{"formula": "α-cristobalite SiO2(101) with 2.4 OSiMe3 and 2.4 OH per nm²", "case": "Ga atom (bonded to 3 Cl, and to O of the surface) of intact adsorbed GaCl3, coverage 0.61 per nm²", "xc": "r2SCAN+rVV10", "remark": "one of several forms of this termination", "Ga-Cl bond length (min) [Å]": 2.13, "longest Ga-Cl bond distance [Å]": 2.15, "adsorbate–surface Ga–O bond length [Å]": 2.01, "height h above the top non-H atom of the adsorbate-free slab [Å]": -1.7}